{"formula": "Zr2AgAuZn4", "sg": "Amm2", "xc": "SG4", "D(E) averaged from about 0.4 eV below to about 0.4 eV above E_F [states/eV per atom]": 0.495}